crystal; symmetry; expt.; functional; result
V3W; Fm-3m; -; DFT-PBEsol; "ρ 10.27 g/cm^3; average distance from each atom to its closest neighbor 2.605 Å; lattice constant a 6.017 Å; average distance d_avg from V to the 8 nearest atoms 2.605 Å; average distance d_avg from W to the 8 nearest atoms 2.605 Å"
Al2As3B; Imm2; -; DFT-PBEsol; "ρ 4.099 g/cm^3; average distance from each atom to its closest neighbor 2.215 Å; lattice constant a 3.757 Å; cell length b 11.42 Å; unit-cell parameter c 5.468 Å; mean bond length between the B site and its 4 nearest neighbours 2.139 Å"
AlCuRh2; P4/mmm; -; DFT-PBEsol; "ρ 9.602 g/cm^3; average distance from each atom to its closest neighbor 2.553 Å; lattice constant a 4.165 Å; unit-cell parameter c 2.955 Å; mean bond length between the Rh site and its 12 nearest neighbours 2.684 Å"
AlZr3; Pm-3m; density = 5.971 g/cm³ (X-ray density); DFT-PBEsol; "ρ 6.150 g/cm^3; average distance from each atom to its closest neighbor 3.062 Å; average distance d_avg from Zr to the 12 nearest atoms 3.062 Å; average distance d_avg from Al to the 12 nearest atoms 3.062 Å"